Computed values

1. bilayer of SnSSe (S-Sn-Se from the bottom) on SnSSe (Se-Sn-S from the bottom) in AcB BcA stacking, stacking sequence read from the bottom up, capital letters denote anions: rev-vdW-DF2 (remark: not checked against measurements; sensitive to the choice of valence shells) energy relative to AcB CaB stacking 95.02 meV per unit cell, interlayer separation measured between the facing planes of atoms 3.697 Å